First-principles data

D022 hafnium trialuminide, substitutional Pb on the Al site (Pb$_{Al}$) (site 1 of 2), 1-in-27 replacement by GGA-PBE → density of states within about 0.4 eV of the Fermi level 0.314 states/eV per atom
inverse perovskite InSc$_{3}$C by GGA-PBE → density of states within about 0.4 eV of the Fermi level 0.311 states/eV per atom, shear modulus (Hill average) 82.34 GPa, Young's modulus (Hill average) 193.1 GPa, elastic constant C11 212.2 GPa, elastic constant C12 41.18 GPa, elastic constant C44 80.29 GPa
PtNi3Ge2Si2 (space group P4mm), Al substituting for Si (10-fold site), under -1% of biaxial strain in the (001) plane, 25% Al by GGA-PBE → density of states within about 0.4 eV of the Fermi level 0.272 states/eV per atom
LiC$_{6}$ (space group Cmmm), substitutional N on the C site (N$_{C}$), 1-in-24 replacement by PBE+D3 → density of states within about 0.4 eV of the Fermi level 0.155 states/eV per atom
Al$_{5}$Ga (space group C2/m) by GGA-PBE → density of states within about 0.4 eV of the Fermi level 0.400 states/eV per atom
Ti3C2Ge (space group P63/mmc), Zr substituting for Ti (3-fold site), 16.7% Zr by GGA-PBE → density of states within about 0.4 eV of the Fermi level 0.307 states/eV per atom
Hf3Zr2N5 (space group Immm), neutral N vacancy (site 2 of 3), 30-atom cell by GGA-PBEsol → density of states within about 0.4 eV of the Fermi level 0.305 states/eV per atom
MoHfC (space group Pnma) by AM05 → density of states within about 0.4 eV of the Fermi level 0.538 states/eV per atom
WTi$_{3}$Si$_{8}$ (space group C2), substitutional In on the Si site (In$_{Si}$) (next to 2 Si and 4 Ti), 1-in-24 replacement by GGA-PBEsol → density of states within about 0.4 eV of the Fermi level 0.394 states/eV per atom
Ge3C (space group R3m), neutral Ge-on-C antisite, 28-atom cell by AM05 → density of states within about 0.4 eV of the Fermi level 0.130 states/eV per atom
ordered Ta$_{0.5}$Nb$_{0.5}$C (space group P$\bar{6}$m2) by GGA-PBEsol → density of states within about 0.4 eV of the Fermi level 0.387 states/eV per atom
SnTiS$_{4}$ (space group C2/m) by LDA → density of states within about 0.4 eV of the Fermi level 0.241 states/eV per atom